DFT results

RPBE//rev-vdW-DF2 gives the reaction Al(C2H5)2F* → Al(C2H5)2* + F* on Al/Ir-terminated IrAl(110) (remark: this method puts whole depositions too far uphill) a ΔE of reaction with adsorbates at infinite separation of 0.78 eV.
RPBE gives Pd solute at the (10$\bar{1}$2)[1$\bar{2}$10] symmetrical tilt grain boundary in hcp Ru (Γ = 1/0.69 atoms/nm²) (remark: only its sign in r2SCAN was checked against measurements) an effect of solute on work of separation, per solute atom, Rice-Wang (positive = cohesion-enhancing, negative = embrittling), without solute rearrangement to other surface sites of -0.20 eV.
r2SCAN+rVV10 gives the reaction C2H2(g) → C2H2* (addition to dangling bonds; one C atom bonds to each site) at two neighbouring rebonded atoms at a step's foot (bare Si and bare Si) on stepped silicon (001)-(2×1) surface, rebonded SB edge structure, all other surface sites capped by H (in-plane supercell area 4.73 nm²) a smaller of the two new carbon–silicon bond lengths in the product structure of 1.91 Å and a r(C-Si) of the longer of the two newly formed bonds in the final state of 1.91 Å.
PBEsol ΔSCF on r2SCAN geometries predicts that a vacancy of Al in α-Al2O3 (space group R-3c) (charge -3, atom: O with 3 Al at 1.76 to 1.85 Å, 2.1 Å from the defect) (remark: such values missed their lab check) has an O 1s binding energy shift with respect to the pristine bulk of -1.96 eV.
ωB97X-D3(BJ) gives the addition reaction MoO$_{2}$Br$_{2}$ + NH$_{3}$ → Mo(NH$_{2}$O)(OH)Br$_{2}$ in the gas phase a transition-state entropy at 298 K and 1 bar (relative to the separated reactants, triplet path, step 2 of 2) of -141.8 J/(mol K) and a zero-point contribution to the transition-state enthalpy (relative to the separated reactants, triplet path, step 2 of 2) of 6.1 kJ/mol.
ωB97M-V//ωB97X-D3(BJ) gives dissociative electron attachment to gas-phase VBr yielding Br⁻ and V (remark: not checked against measurements; a ground state's spin is unsure) a thermodynamic threshold (T = 0 K) of 0.36 eV.
HISS predicts that extra H atom at an interstitial site near the amorphous Al$_{2}$O$_{3}$/amorphous InGa$_{3}$Zn$_{2}$O$_{8}$ interface (amorphous InGa$_{3}$Zn$_{2}$O$_{8}$ layer, 5.5 Å away from interface 2, bonded to 1 oxygen when the charge is +1 and to 2 gallium when it is -1, Fermi level at the top of the valence band of amorphous InGa$_{3}$Zn$_{2}$O$_{8}$, with respect to H$_{2}$ molecules) (remark: one site in one model; not checked against measurements) has an E^f (q = +1) of -4.01 eV, an E^f (q = 0) of 2.32 eV and an E^f (q = -1) of 4.48 eV.
rev-vdW-DF2 gives CH$_{2}$N adspecies on the Si termination of TaSi$_{2}$(10$\bar{1}$2) (remark: the surface itself rearranges) a net QTAIM charge on the adsorbate of -1.39 e, a ΔΦ$_{ads}$ at an area of 1.53 nm² per adsorbate of -0.21 eV and a highest-frequency harmonic mode of the adsorbate of 3050 cm^-1.
r2SCAN on r2SCAN+rVV10 geometries predicts that Gd-doped 180° (010) domain wall (Gd on the Hf site) in the polar orthorhombic Pca2_1 phase of HfO$_{2}$ (with the tetragonal pattern reversed and the polar layers in register, which is locally Pbca, charge -1, defect at (0, 0, 0) of the non-polar parent's cell, one defect per 53 Å² of wall, wall moving with oxygen staying in its cation tetrahedron) (remark: not checked against measurements) has a total barrier to moving the same area of domain wall with no defect present of 2.063 eV.
ωB97M-V//ωB97X-D3(BJ) gives the gas-phase dissociative ionization e⁻ + HfMe2 → HfMe⁺ + CH3 + 2 e⁻ (remark: not checked against measurements; the spin-orbit correction may lower a closed shell slightly too much; spin-contaminated) a thermodynamic threshold (T = 0 K) of 9.40 eV.
r2SCAN on r2SCAN+rVV10 geometries gives a Cl atom (in C3H7Cl2Si; bonded to Si; accepting an H bond from O) of reacted Si(nPr)Cl3 (split into C3H7Cl2Si (on Hf and O) and Cl (on Hf)) on hydroxyl-covered monoclinic HfO$_{2}$($\bar{1}$11) with OH densities of 2.3 nm⁻² (terminal) and 2.3 nm⁻² (bridging) (θ = 0.76 nm⁻²) (remark: other products may be lower) a net Bader charge of the chlorine atom in the ground state of -0.76 e, a net Bader charge of the core-ionized chlorine atom, core-hole charge included of 0.01 e and a change in adsorbate Bader electron population from the ground state to the core-hole state (overestimates electron transfer) of 0.14.
DFT-HSE06 predicts that a substitutional hydrogen impurity at the phosphorus site (H$_{P}$) in c-boron phosphide has a r$_{min}$(H–B), charge state q = -1 of 1.19 Å and an off-center displacement of H (charge state -1) of 0.85 Å.
RPBE//rev-vdW-DF2 predicts that the reaction AlH(CH3)* → AlH* + CH3* on Al-terminated γ-TiAl(110) (remark: no saddle was found on the path) has an energy barrier of the proposed pathway from the adsorbed reactant of 0.55 eV.
B3LYP-D4/C-PCM with 12 explicit outer waters gives [Mo(OH)$_{2}$(H$_{2}$O)$_{4}$]⁺(aq) (octahedral, S = 3/2) an average Mo–OH bond length of 2.077 Å, a mean molybdenum–oxygen distance for inner-sphere water ligands of 2.179 Å, a mean count of donated hydrogen bonds to outer-sphere water of 9.3 and an average hydrogen-bond number ⟨N$_{HB}$⟩ (donor: outer waters, acceptor: solute) of 5.7.
PBEsol + a Boltzmann size-effect model predicts that 4H-silver (space group P6$_{3}$/mmc, #194) (orientation-averaged, single crystal, diffuse surface scattering (p = 0)) has a film resistivity ρ at t = 5 nm, T = 295 K of 8.61 uOhm cm, a film resistivity ρ at t = 10 nm, T = 295 K of 5.52 uOhm cm, a film resistivity ρ at t = 20 nm, T = 295 K of 3.78 uOhm cm and a film resistivity ρ at t = 50 nm, T = 295 K of 2.60 uOhm cm.
r2SCAN+rVV10 gives pseudomorphic Nb on a WS$_{2}$ monolayer (2 ML) a vacuum level relative to the Fermi level of 4.20 eV, a d$_{min}$(first layer–S_sub) of 2.51 Å, a Bader charge q per atom, first atomic layer of 0.56 e, an abs(μ$_{spin}$) per atom (Hirshfeld, top layer) of 0.48 μB and a surface d-band center vs. E$_{F}$, top layer of 0.85 eV.
DFT-r2SCAN predicts that an O atom (bonded to 2 In and 1 Ga; 3.76 Å from the defect) at an O vacancy holding one H (charge -1; as H on metal; the missing O was bonded to 2 In and 1 Ga; nearest metals In at 1.9 Å, Ga at 1.9 Å, In at 2.1 Å, Zn at 3.9 Å and Zn at 3.9 Å) in low-density non-crystalline InGaZnO$_{4}$ (mass density 5.53 g/cm³) (remark: not checked against measurements; a learned potential made the glass; metals trap two of the electrons, and in HSE06 such forms are almost never as stable as charge +1; without the cell's charged background, about 0.2 eV higher per unit of positive charge; with the core hole its sign may differ) has an initial-state O 1s core-level binding energy shift relative to the O average in the defect-free film of -0.25 eV and an initial-state ΔBE(O 1s) vs. the same atom without the defect of -0.34 eV.
scalar-relativistic LDA predicts that the isolated neutral N–Se diatomic system (zero of energy at infinitely separated atoms, lowest electronic state obtained) (remark: not checked against measurements) has an interatomic potential at 0.4 Å of 949.7 eV, an interatomic potential at 0.45 Å of 678.6 eV, an interatomic potential at 0.5 Å of 496.7 eV, an interatomic potential at 0.6 Å of 283.1 eV, an interatomic potential at 0.7 Å of 170.9 eV and an interatomic potential at 0.8 Å of 103.4 eV.
scalar-relativistic r2SCAN predicts that an isolated pair of neutral N and Xe atoms (lowest electronic state found, head-on collision, by centre-of-mass energy) (remark: not checked against measurements) has a r$_{min}$ at 1000 eV of 0.460 Å and a r$_{min}$ at 3000 eV of 0.2939 Å.
DFT-r2SCAN gives interstitial H near the interface of nitrided SiO2 on 4H-SiC(11-20) (6.8 Å into the 4H-SiC from interface 2, bonded to 1 C at charge +1, bonded to 4 Si at charge -1, Fermi level at the VBM of 4H-SiC, against H2 molecules) (remark: one site in one model; not checked against measurements) an E^f (q = +1) of 1.06 eV, an E^f (q = 0) of 2.98 eV and an E^f (q = -1) of 3.83 eV.
r2SCAN+rVV10 predicts that Al$_{0.83}$Sc$_{0.17}$N, layered hexagonal, buckling suppressed by constraint, Y dopant on 12.5% of cation sites (stress-free, Al$_{34}$Sc$_{8}$Y$_{6}$N$_{48}$ SQS supercell, one configuration) has an effective coordination of N atoms of 4.3 and an average bond distance of N to its bonded neighbors of 2.013 Å.
PBE0-D3(BJ)//ωB97X-D3(BJ) predicts that the gas-phase ligand exchange Ru(C2H5)Cp(CO)2 + AlI3 → RuCpI(CO)2 + Al(C2H5)I2 (remark: not checked against measurements) has a H(products) − H(reactants) at 298 K of -6.1 kJ/mol.
DFT-PBEsol gives the band of the O-H stretch of OH bonded to Ru and Si (one mode per cell) at the reacting site after the step O-H* + RuCp2 → O-Ru(C5H5)* + CpH on (101) surface of α-cristobalite SiO$_{2}$ with 4.9 Q³ silanols/nm² (1.6 nm² per periodic cell) (remark: the product may have lower forms) a ⟨d⟩ of the stretching bonds of 0.973 Å.
DFT (LDA) predicts that an antiparallel bilayer of PtSe2 in AbC AcB stacking (sites lettered from the bottom, anions in capitals, doped by two symmetric gates, carriers at 300 K, atoms held fixed) (remark: not checked against measurements) has a fraction of the doped electrons in layer 1 from the bottom at n = 0.3×10¹³ cm⁻² of 0.46, a fraction of the doped electrons in layer 2 from the bottom at n = 0.3×10¹³ cm⁻² of 0.54, a fraction of the doped electrons in layer 1 from the bottom at n = 1×10¹³ cm⁻² of 0.46, a fraction of the doped electrons in layer 2 from the bottom at n = 1×10¹³ cm⁻² of 0.54, a fraction of the doped electrons in layer 1 from the bottom at n = 3×10¹³ cm⁻² of 0.45 and a fraction of the doped electrons in layer 2 from the bottom at n = 3×10¹³ cm⁻² of 0.55.
RPBE ΔSCF on r2SCAN+rVV10 geometries gives a C atom (bonded to H and 2 C, and to Ni of the surface; one of 2 alike) of intact adsorbed thiophene on clean (110) surface of NiAl (θ = 1.08 nm⁻²) (remark: not checked against measurements) a core-level C 1s binding-energy shift (relative to C bonded to H and 2 C in gaseous thiophene, after adding the adsorbate-free surface's work function) of -1.33 eV.
r2SCAN on HSE06 geometries predicts that a fluorine–vacancy defect pair (F$_{i}$–V$_{Si}$) in 4H-silicon carbide (polytype: 4H, charge: -1, electron spin: 1, site: hexagonal Si, symmetry: ~Cs) (remark: such values missed their lab check; not corrected for spin contamination; values under 150 MHz may be the supercell's) has a spin-spin dipolar zero-field splitting parameter D of 2002 MHz and an absolute value of the rhombic ZFS parameter E (spin-spin part) of 136 MHz.
PBEsol + Boltzmann transport with a constant mean free path predicts that AuCu3-type ScIn3 (space group Pm-3m) (r2SCAN structure) (remark: not checked against measurements) has an orbital contribution to the transverse MR ratio (3-axis avg., B·λ = 100 T·nm) of 1.7 %, an orbital contribution to the transverse MR ratio (3-axis avg., B·λ = 1000 T·nm) of 38 %, a longitudinal Lorentz-force magnetoresistance Δρ/ρ$_{0}$ (three-axis mean, B × mean free path = 100 T nm) of 1.3 % and a longitudinal Lorentz-force magnetoresistance Δρ/ρ$_{0}$ (three-axis mean, B × mean free path = 1000 T nm) of 22 %.
ωB97M-V/SMD//B3LYP-D4 gives the cleavage of the Ge–Si bond by aqueous F⁻ in the GeH(SiH$_{3}$)F-SiH$_{3}$ cluster model of SiGe (1 M etchant, 3 more waters treated explicitly, associative channel) (remark: this method missed its lab check; no saddle was found, so a constrained structure stands in for it) a Gibbs energy of the second transition state relative to the separated reactants (Ge-O forms and Ge-Si breaks, 25 °C) of 140.8 kJ/mol.
a collision-limit estimate on r2SCAN-D4//PBE0-D3(BJ) gives the gas-phase reaction [La(SMe)3]2 → 2 La(SMe)3 (remark: not checked against measurements) a log10 of an upper bound on the high-pressure rate constant in s⁻¹ at 200 °C of -8.8, a log10 of an upper bound on the high-pressure rate constant in s⁻¹ at 300 °C of -3.9 and a log10 of an upper bound on the high-pressure rate constant in s⁻¹ at 400 °C of -0.5.
r2SCAN with HSE06 band edges gives a nitrogen interstitial (N$_{i}$) in cubic indium oxide (best-case growth conditions for incorporation, μ_N = -1.03 eV with the elemental standard state as zero) (remark: a lower state may be missing; an unsure finite-size correction; not checked against measurements) an E$_{f}$(q = +3, E$_{F}$ = E$_{VBM}$) of 0.61 eV.
ωB97X-D3(BJ) gives gaseous Pd(allyl)(OH)⁺ (doublet, cation of: (allyl)(hydroxo)palladium) a Hirshfeld charge q(Pd) of 0.82 e, an allyl ligand charge (Hirshfeld) of 0.35 e, an OH group charge (Hirshfeld) of -0.17 e, a net Hirshfeld spin population at the Pd site of 0.65, a Hirshfeld spin population on the allyl ligand of 0.02 and a sum of Hirshfeld spin populations on O and H of the hydroxo ligand of 0.33.
PBE0-D3(BJ) predicts that the gas-phase reaction NiCl → Ni + Cl (remark: a ground state's spin is unsure) has a bond dissociation enthalpy at 298 K of 365.7 kJ/mol and a reaction entropy at 298 K and 1 bar of 99 J/(mol K).